Simulation summary

At the DFT-r2SCAN level, Au-197 Mossbauer data on Ta2NbAu (Cmmm) shows a ΔE_Q(Au) of -2.76 mm/s, an electric field gradient V_zz at Au of -24.7 ×10²¹ V/m² and a η of the EFG at Au of 0.57.

At the DFT-r2SCAN level, Ir-193 Mossbauer data on Ni6Ir2Si (C2/m) shows a ΔE_Q(Ir) of -1.80 mm/s, an electric field gradient V_zz at Ir of -11.7 ×10²¹ V/m² and a η of the EFG at Ir of 0.06.

At the DFT-r2SCAN level, the 193Ir Mössbauer spectrum of La3IrPt2Sn3 (P-62m) shows a ΔE_Q(Ir) of 0.58 mm/s, an electric field gradient V_zz at Ir of 3.77 ×10²¹ V/m² and a η of the EFG at Ir of 0.00.

According to r2SCAN+rVV10, Au-197 Mossbauer data on Cs6Au2BrCl3 (C2/m) has a ΔE_Q(Au) of 0.13 mm/s, an electric field gradient V_zz at Au of 1.20 ×10²¹ V/m² and a η of the EFG at Au of 0.03.

At the DFT-r2SCAN level, Au-197 Mossbauer data on Mg4RhPd2Au (R-3m) shows a ΔE_Q(Au) of 0.25 mm/s, an electric field gradient V_zz at Au of 2.35 ×10²¹ V/m² and a η of the EFG at Au of 0.00.

At the DFT-r2SCAN level, the 197Au Mössbauer spectrum of Ba3Au2 (P-3m1) shows a ΔE_Q(Au) of -0.10 mm/s, an electric field gradient V_zz at Au of -0.97 ×10²¹ V/m² and a η of the EFG at Au of 0.00.

According to DFT-r2SCAN, the 193Ir Mössbauer spectrum of Zr6Ir2N (P21/c) has a ΔE_Q(Ir) of 4.40 mm/s, an electric field gradient V_zz at Ir of 27.9 ×10²¹ V/m² and a η of the EFG at Ir of 0.38.

According to DFT-r2SCAN, Au-197 Mossbauer data on LaAuZn2 (Cmcm) has a ΔE_Q(Au) of 2.75 mm/s, an electric field gradient V_zz at Au of 25.3 ×10²¹ V/m² and a η of the EFG at Au of 0.38.

According to DFT-r2SCAN, Au-197 Mossbauer data on Sc2Rh5AuB2 (P4/mbm) has a ΔE_Q(Au) of 0.40 mm/s, an electric field gradient V_zz at Au of 3.82 ×10²¹ V/m² and a η of the EFG at Au of 0.00.

According to DFT-r2SCAN, Au-197 Mossbauer data on ScZrAu2 (P4/mmm) has a ΔE_Q(Au) of 0.66 mm/s, an electric field gradient V_zz at Au of 5.76 ×10²¹ V/m² and a η of the EFG at Au of 0.68.

At the DFT-r2SCAN level, the 197Au Mössbauer spectrum of AuZn11In (C2/m) shows a ΔE_Q(Au) of -1.81 mm/s, an electric field gradient V_zz at Au of -15.5 ×10²¹ V/m² and a η of the EFG at Au of 0.79.

At the DFT-r2SCAN level, Ir-193 Mossbauer data on Hf2CoIr (Fm-3m) shows a ΔE_Q(Ir) of -0.25 mm/s, an electric field gradient V_zz at Ir of -1.64 ×10²¹ V/m² and a η of the EFG at Ir of 0.00.

According to DFT-r2SCAN, Au-197 Mossbauer data on Ca3Au (P2_1/m) has a ΔE_Q(Au) of -1.20 mm/s, an electric field gradient V_zz at Au of -10.2 ×10²¹ V/m² and a η of the EFG at Au of 0.81.

According to DFT-r2SCAN, Ir-193 Mossbauer data on RhIrPt2 (R3m) has a ΔE_Q(Ir) of 0.67 mm/s, an electric field gradient V_zz at Ir of 4.35 ×10²¹ V/m² and a η of the EFG at Ir of 0.00.

At the DFT-r2SCAN level, Ir-193 Mossbauer data on Sr4Ir2Ga3 (C2/m) shows a ΔE_Q(Ir) of 3.12 mm/s, an electric field gradient V_zz at Ir of 17.6 ×10²¹ V/m² and a η of the EFG at Ir of 0.98.

At the DFT-r2SCAN level, the 193Ir Mössbauer spectrum of CaIrPt (Imma) shows a ΔE_Q(Ir) of -2.74 mm/s, an electric field gradient V_zz at Ir of -17.8 ×10²¹ V/m² and a η of the EFG at Ir of 0.01.

At the DFT-r2SCAN level, Au-197 Mossbauer data on Y5Rh2Au (I4/mcm) shows a ΔE_Q(Au) of -0.04 mm/s, an electric field gradient V_zz at Au of -0.40 ×10²¹ V/m² and a η of the EFG at Au of 0.00.

According to DFT-r2SCAN, Ir-193 Mossbauer data on CoIr (P-6m2) has a ΔE_Q(Ir) of -0.07 mm/s, an electric field gradient V_zz at Ir of -0.45 ×10²¹ V/m² and a η of the EFG at Ir of 0.00.

At the DFT-r2SCAN level, the 193Ir Mössbauer spectrum of Mg3Ir2Ga9 (Immm) shows a ΔE_Q(Ir) of 0.85 mm/s, an electric field gradient V_zz at Ir of 5.09 ×10²¹ V/m² and a η of the EFG at Ir of 0.72.

At the DFT-r2SCAN level, the 197Au Mössbauer spectrum of TaPd3Au (C2/m) shows a ΔE_Q(Au) of -0.98 mm/s, an electric field gradient V_zz at Au of -8.43 ×10²¹ V/m² and a η of the EFG at Au of 0.76.

At the DFT-r2SCAN level, the 197Au Mössbauer spectrum of Zr3NiPdAuAl3 (P-6) shows a ΔE_Q(Au) of -1.02 mm/s, an electric field gradient V_zz at Au of -9.62 ×10²¹ V/m² and a η of the EFG at Au of 0.00.

According to DFT-r2SCAN, Au-197 Mossbauer data on AuCd3 (P6_3cm) has a ΔE_Q(Au) of -0.78 mm/s, an electric field gradient V_zz at Au of -7.37 ×10²¹ V/m² and a η of the EFG at Au of 0.06.

According to DFT-r2SCAN, the 193Ir Mössbauer spectrum of EuIrP (P213) has a ΔE_Q(Ir) of 5.27 mm/s, an electric field gradient V_zz at Ir of 34.2 ×10²¹ V/m² and a η of the EFG at Ir of 0.00.

According to DFT-r2SCAN, Au-197 Mossbauer data on HfZr2Ni2AuZn3 (Amm2) has a ΔE_Q(Au) of 1.80 mm/s, an electric field gradient V_zz at Au of 16.9 ×10²¹ V/m² and a η of the EFG at Au of 0.10.

At the DFT-r2SCAN level, Ir-193 Mossbauer data on Ti3Ir2Ge3 (P-62m) shows a ΔE_Q(Ir) of 1.50 mm/s, an electric field gradient V_zz at Ir of 9.68 ×10²¹ V/m² and a η of the EFG at Ir of 0.09.

At the DFT-r2SCAN level, Ir-193 Mossbauer data on Sc4Rh3Ir (I4/mmm) shows a ΔE_Q(Ir) of -0.12 mm/s, an electric field gradient V_zz at Ir of -0.75 ×10²¹ V/m² and a η of the EFG at Ir of 0.00.

At the DFT-r2SCAN level, Au-197 Mossbauer data on SrAuScSe3 (Pnma) shows a ΔE_Q(Au) of 1.62 mm/s, an electric field gradient V_zz at Au of 15.3 ×10²¹ V/m² and a η of the EFG at Au of 0.08.

According to DFT-r2SCAN, Ir-193 Mossbauer data on TiIrZn3 (P2_1/m) has a ΔE_Q(Ir) of 2.38 mm/s, an electric field gradient V_zz at Ir of 15.3 ×10²¹ V/m² and a η of the EFG at Ir of 0.24.

At the DFT-r2SCAN level, Au-197 Mossbauer data on Pd3AuSb8 (R-3) shows a ΔE_Q(Au) of -0.21 mm/s, an electric field gradient V_zz at Au of -1.94 ×10²¹ V/m² and a η of the EFG at Au of 0.00.

According to r2SCAN+rVV10, Au-197 Mossbauer data on RbAuI2Cl2 (P2_1/c) has a ΔE_Q(Au) of 1.08 mm/s, an electric field gradient V_zz at Au of 9.56 ×10²¹ V/m² and a η of the EFG at Au of 0.62.

According to DFT-r2SCAN, Au-197 Mossbauer data on NiAuO2 (R-3m) has a ΔE_Q(Au) of -2.87 mm/s, an electric field gradient V_zz at Au of -27.0 ×10²¹ V/m² and a η of the EFG at Au of 0.00.

According to DFT-r2SCAN, the 197Au Mössbauer spectrum of Ca3Au2Sn3 (Cmcm) has a ΔE_Q(Au) of 1.86 mm/s, an electric field gradient V_zz at Au of 17.3 ×10²¹ V/m² and a η of the EFG at Au of 0.27.